{"formula": "vanadium on Se's site in free-standing monolayer 2H-WSe2", "xc": "dielectric-dependent range-separated hybrid r2SCAN", "stable charge state at midgap Fermi level [e]": 0.00, "q_max (stable charge states) [e]": 1, "most negative stable charge state [e]": -1}
{"formula": "N-on-S substitutional defect in unsupported monolayer 2H-MoS2 subjected to 2% equibiaxial compression", "xc": "r2SCAN+rVV10", "stable charge state at midgap Fermi level [e]": -1}
{"formula": "Bi adatom on free-standing monolayer 2H-WS2", "xc": "rev-vdW-DF2", "stable charge state at midgap Fermi level [e]": 0.00}
{"formula": "Se_W in free-standing monolayer Janus 2H-WSSe", "xc": "rev-vdW-DF2", "stable charge state at midgap Fermi level [e]": 0.00}